First-principles data

Cd5S4Se (R3m), at 8 GPa / B3LYP / theoretical lowest direct band-gap energy E_dir 2.117 eV
Sc2AgP2O (C2/m) / r²SCAN+D3(BJ)-ATM / average volume per atom 16.1 A^3/atom